| compound | space group | system | functional | remark | result |
|---|---|---|---|---|---|
| tetragonal Pr2VO4(AsO4) | I-4m2, #119 | - | r2SCAN | - | crystal density 5.04 g cm⁻³; decomposition energy ΔE_d (compound minus competing phases) 2 meV atom⁻¹ |
| PtRhTe3 | P63mc | - | r²SCAN+rVV10 | - | net magnetic moment μ 0.00 μB per atom |
| cubic erbium palladium oxide Er2Pd2O7 | Fd-3m, #227 | (110) slab | r2SCAN | 4f levels left out | ionisation energy 3.94 eV |
| orthorhombic Y2Ru2Sn intermetallic | Immm, #71 | (011) slab | r2SCAN | - | surface energy 1.43 J/m^2 |
| tetragonal cesium magnesium hydride CsMg5H11 | P-421m, #113 | - | HSE06 | - | calculated bandgap 3.71 eV |
| orthorhombic vanadium nickel boride VNiB3 | Cmcm, #63 | - | PBEsol | - | net magnetic moment μ 0.00 μB per atom |
| B20 MnSi | P213, #198 | elements: metals | r2SCAN | - | energy cost of the most favourable interchange of two atoms of different species 2.87 eV |
| hexagonal Zr3Ru4Al12 intermetallic | P63/mmc, #194 | - | r2SCAN | - | crystal density 5.56 g cm⁻³; decomposition energy ΔE_d (compound minus competing phases) 1 meV atom⁻¹; cohesive energy 5.20 eV per atom; D(E_F) 0.26 per eV per atom |
| SrGaPO | R3m | - | r²SCAN+rVV10 | - | net magnetic moment μ 0.00 μB per atom |
| orthorhombic potassium sodium vanadium selenide K2NaVSe4 | Fddd, #70 | - | HSE06 | - | calculated bandgap 2.15 eV |
| trigonal thulium aluminum germanide TmAl2Ge2 | P-3m1, #164 | - | r2SCAN | - | ΔH_f -0.45 eV per atom |
| Ag6Hg3In2 | P-3 | - | r2SCAN | - | net magnetic moment μ 0.00 μB per atom |
| tetragonal CaY2HfCON2 | P4/nmm, #129 | - | r2SCAN | - | net magnetic moment μ 0.00 μB per atom |
| BaAu2GeSe4 | I222 | - | HSE06 | - | calculated bandgap 1.04 eV |
| Zn2GeTe4 | I-42m | - | r²SCAN+rVV10 | - | calculated bandgap 0.71 eV |
| monoclinic YbSiO3 | C2/c, #15 | - | r2SCAN | - | crystal density 6.15 g cm⁻³; decomposition energy ΔE_d (compound minus competing phases) 47 meV atom⁻¹; cohesive energy 6.21 eV per atom |